Computed values

According to PBEsol, bismuth as a solute on the (110) face of cubic molybdenum (space group Im-3m) ((5 4 -1) vicinal slab, no reconstruction, steps ∥ [1-11], terraces 11.5 Å across, 1 step-bound Bi adatom/8.1 Å of step) has a Δz above the unrelaxed step-edge atoms of 0.14 Å, an in-plane offset Δx from the unrelaxed step edge in the step-down direction of 2.61 Å and a shortest Bi-Mo interatomic distance of 2.88 Å. According to PBEsol on HSE06 geometries, B on C's site next to S on C's site in C (space group Fd-3m) (charge 0, spin 1/2, about Cs symmetry) has a spin population summed over all B atoms of 0.01 electrons, a spin population summed over all C atoms of 0.69 electrons and a spin population summed over all S atoms of 0.30 electrons. At the PBEsol ΔSCF on HSE06 geometries level, an O atom (bonded to 1 Si at 1.59 Å and 1 Zr at 1.98 Å with an angle of 170°; 2.4 Å from the defect's centre; 0.1 Å into the amorphous SiO2 from the SiO2/Hf0.5Zr0.5O2 interface nearest the channel's lower face) at interstitial H (charge -1; 1.6 Å into the amorphous Hf0.5Zr0.5O2 from the SiO2/Hf0.5Zr0.5O2 interface nearest the channel's lower face) in a stack of Hf0.5Zr0.5O2-on-SiO2 dielectric stack on the (001) surface of silicon (remark: atoms' shifts narrowly missed their lab check; one small model of the interface; includes a wider rearrangement of the stack; without the defect, a final state kept from drawing electrons into an empty level) shows an O 1s core-level shift (CLS) referenced to the same atom in the defect-free cell of -0.26 eV, an O 1s binding-energy shift excluding final-state screening, vs. the same atom with no defect of -0.15 eV and a final-state contribution to the O 1s core-level shift relative to the same atom without the defect of -0.11 eV. According to PBEsol on HSE06 geometries, a substitutional osmium impurity at the magnesium site (Os_Mg) in rock-salt magnesium oxide (charge +3, spin 3/2, about Oh symmetry, nucleus: O with 1 Os at 1.96 Å and 5 Mg at 2.17 to 2.33 Å, 1.96 Å from the atom with the most spin, mean of 6 alike) has an isotropic part of the ¹⁷O hyperfine tensor of -1.41 MHz, a ¹⁷O anisotropic HFCC A_aniso (A∥ = A_iso + 2A_aniso) of 4.22 MHz, an oxygen-17 quadrupole coupling constant (QCC) of -3.56 MHz and a net spin within the atom's Voronoi cell of 0.161 electrons. According to LAK on r²SCAN geometries, an O atom (bonded to 3 In and 1 Zn at 2.08 to 2.36 Å) in indium zinc oxide (amorphous, 2 In per 1 Zn) (pristine, quenched model 5) (remark: such values missed their lab check; a learned potential made the glass) has a ¹⁷O quadrupolar coupling constant C_Q of 2.89 MHz. According to rev-vdW-DF2, the band of the bend of OH bonded to Si (mixed with the motion of the slab's own bonds; Si-O stretch of OH bonded to Si; the lower in wavenumber of 2 such; 2 modes per cell) at the reacting site before the step O-HfCl3* + O → O-HfOCl2* + Cl (earlier: HfCl4 binds at O-H and loses Cl as HCl) on Q³ α-cristobalite SiO2(101) surface (4.9 SiOH nm⁻²) (cell area 1.6 nm²) (remark: not checked against measurements; less sure, as it couples to atoms that were held) has a surface-normal component of the infrared intensity per cell of 61 km/mol. According to rev-vdW-DF2, an adlayer of Al(CH3) on Al/Cu-terminated θ-CuAl2(101) (surface cell area 1.41 nm²) (remark: not checked against measurements) has a mean reaction energy per adsorbate for forming the adlayer from Al(s), CH4(g) and H2(g), at 10.7 nm⁻² of 0.46 eV. According to r²SCAN, a substitutional sulfur impurity at the oxygen site (S_O) in rutile tin dioxide (space group P42/mnm) (net spin moment: 1 μB for charge +5, 0 μB for charge +4) (remark: one charge is never the lowest (negative U); the same atoms are lower as another defect; it has rearranged away from the named sites; an unsure charge correction; one charge would lose its carrier to a band; such energies were too low in their lab check) has a vertical emission energy for radiative electron capture at charge state +5 of 0.49 eV and a vertical photoionization energy for hole emission from charge state +5 of 1.29 eV. According to r²SCAN ΔSCF on r²SCAN+rVV10 geometries, a C atom (in a molecule with no bond to the surface; bonded to 2 O and C) of intact adsorbed EtCOOH on Si(100)-(2×1), with one OH and one H on each dimer, and every OH on the same side of the row (coverage 0.85 per nm²) (remark: not checked against measurements; the surface is metastable, as it has a lower form; at best metastable, as a reacted form is lower) has an initial-state part of the C 1s shift (relative to C bonded to 2 O and C in gaseous EtCOOH) of 0.29 eV. At the r²SCAN level, cubic lithium fluoride (space group Fm-3m) (tensile axis ∥ [110], all other σ_ij = 0) (remark: past the first instability in r2SCAN) shows a strain energy at 30% tensile strain of 156.3 meV atom⁻¹, a strain energy at 32.5% tensile strain of 173.5 meV atom⁻¹ and a strain energy at 35% tensile strain of 190.4 meV atom⁻¹. At the PBEsol on HSE06 geometries level, a pair made of a substitutional yttrium impurity at the hafnium site and a substitutional tin impurity at the hafnium site (Y_Hf–Sn_Hf) in monoclinic hafnium oxide (space group P21/c) (charge +1, spin 1, about C1 symmetry, nucleus: O with 3 Hf at 2.15 to 2.20 Å and 1 O at 2.25 Å, 4.55 Å from the atom with the most spin) shows an isotropic part of the ¹⁷O hyperfine tensor of -16.1 MHz, a ¹⁷O anisotropic HFCC A_aniso (A∥ = A_iso + 2A_aniso) of -36.4 MHz, an oxygen-17 quadrupole coupling constant (QCC) of -6.84 MHz and a net spin within the atom's Voronoi cell of 0.468 electrons. According to r²SCAN+rVV10, Ta(NMe2)5 adsorbed on bare GaN(10-10) (adsorbed as the whole molecule, 0.55 per square nanometre) (remark: at best metastable, as a reacted form is lower in r2SCAN+rVV10) has a deformation energy of the surface of 1.07 eV, an adsorbate distortion energy of 3.67 eV, an adsorbate-surface interaction energy E_int at the adsorbed geometry of -7.23 eV and a non-local van der Waals contribution to the adsorption energy of -1.23 eV.